Simulation summary

Within r2SCAN, beryllium metaphosphate [P2_1/c, #14] is found to have a mean on site force constant (Be) of 250 N/m, a mean on site force constant (P) of 1076 N/m and a mean on site force constant (O) of 430 N/m.

Cs3TaSe4 [Pnma, #62] was studied in r2SCAN+rVV10, where its mean on site force constant (Cs) equals 28 N/m, its mean on site force constant (Ta) equals 389 N/m and its mean on site force constant (Se) equals 109 N/m.

Within r2SCAN+rVV10, CdIn2Se4 [I-42m] is found to have a mean on site force constant (Cd) of 89 N/m, a mean on site force constant (In) of 140 N/m and a mean on site force constant (Se) of 115 N/m.

epsilon-Fe2N [P-31m] was studied in r2SCAN, where its mean on site force constant (Fe) equals 150 N/m and its mean on site force constant (N) equals 194 N/m.

thorium nitride chloride [P4/nmm, #129] was studied in r2SCAN, where its mean on site force constant (Th) equals 268 N/m, its mean on site force constant (N) equals 202 N/m and its mean on site force constant (Cl) equals 54 N/m.

Within r2SCAN, BaSrCuO3 [C2/m, #12] is found to have a mean on site force constant (Ba) of 115 N/m, a mean on site force constant (Sr) of 121 N/m, a mean on site force constant (Cu) of 211 N/m and a mean on site force constant (O) of 115 N/m.

InSn2Se4 [I-42d, #122] was studied in r2SCAN+rVV10, where its mean on site force constant (In) equals 111 N/m, its mean on site force constant (Sn) equals 72 N/m and its mean on site force constant (Se) equals 73 N/m.

Within r2SCAN, BiMgVO5 [P21/c] is found to have a mean on site force constant (Bi) of 215 N/m, a mean on site force constant (Mg) of 147 N/m, a mean on site force constant (V) of 795 N/m and a mean on site force constant (O) of 225 N/m.